We ran r2SCAN+rVV10 on hydroxylated monoclinic ZrO2(001), with 7.5 bridging OH per nm², after adsorbing 1.9 HCl per nm² (1.07 nm² cell) and found that its highest occupied level of the slab's upper half (relative to vacuum) is -7.28 eV and its lowest unoccupied level of the slab's upper half (relative to vacuum) is -3.30 eV.